Calculated properties

Cd₈TeSe₆S (F4̄3m, #216)
functional: Stillinger-Weber (force field)
bulk elastic modulus: 53 GPa

LiPd₂Sn intermetallic (Fm3̄m, #225)
functional: PBEsol
electronic DOS in a window of about ±0.4 eV centered on the Fermi energy: 0.403 states/eV per atom

SnCuO2 (P4mm), sheet, 1 layer
functional: LDA
remark: doubtful
vacuum work function: 5.50 eV

copper aluminum tin oxide CuAlSn₂O₆ (R3, #146)
functional: PBE
electronic DOS in a window of about ±0.4 eV centered on the Fermi energy: 0.143 states/eV per atom

Tl₄BrCl₃ (Pm3̄m, #221)
functional: MACE-MPA-0 (machine-learned potential)
mixing enthalpy with respect to Fm3̄m TlBr and Fm3̄m TlCl: 4.468 meV/atom

indium iodide InI, (001) surface slab, roughly 12 Å in thickness, outermost In sites occupied by K
functional: PBEsol
VBM depth below vacuum: 4.37 eV

magnesium zinc oxide MgZnO₂ (R3̄m, #166)
functional: HSE06@PBE
theoretical maximum gap around the Fermi energy: 4.199 eV
theoretical E_LUMO − E_HOMO: 4.199 eV
expt.: Mg0.5Zn0.5O (alloy): band gap 4.5 eV (film, metastable solid solution)

magnesium telluride MgTe (Cmc2₁, #36), As incorporated on the Te sublattice (As_Te), +1.5% biaxial strain in the (101̄0) plane, 1/16 doping
functional: PBE
substitutional energy: 2.05 eV